Calculated properties

SiH$_2$ on the (10-15) surface of ruthenium; rev-vdW-DF2 (remark: this method missed its lab check; some starts fell apart, so it may be short-lived); formation energy (against SiH4(g) and H2(g)) -2.24 eV
SiH$_2$F$_2$ adsorbed on the Ni/Si-terminated NiSi(111) surface; detailed balance with unit sticking on r²SCAN+rVV10//rev-vdW-DF2 (remark: the same calculation in rev-vdW-DF2 missed its lab check on binding energies); log10 of the desorption rate constant in s⁻¹ (200 °C) 12.3; log10 of the desorption rate constant in s⁻¹ (300 °C) 12.7; log10 of the desorption rate constant in s⁻¹ (400 °C) 12.9
reaction Mo(C6H6)2* → Mo(cyclo[CCHCHCHCHCH])(C6H6)* + H* on Si-terminated tetragonal MoSi2(112) precovered with 15.7 Si per nm², periodic surface cell of 1.65 square nanometres; RPBE//rev-vdW-DF2 (remark: the surface itself rearranges; the layer rearranges into a lower form than its reference; the search may have missed a lower arrangement of the layer; the layer is metastable; the barrier may be too low, as DFT didn't follow the whole path; no saddle, as the path falls straight to the products); energy of the proposed path's top above the adsorbed reactant 0.25 eV; energy of the proposed path's top relative to the gas-phase reactant 0.15 eV
the gas-phase dissociative ionization e⁻ + SiMe2Br2 → SiMeBr2⁺ + CH3 + 2 e⁻; ωB97M-V//ωB97X-D3(BJ) (remark: not checked against measurements); thermochemical threshold energy at 0 K 11.02 eV